DFT results

HSE03 run on YCu4Al2 (I4/mmm, No. 139) finished: density of states within about 0.2 eV of the Fermi level = 0.292 states/eV per atom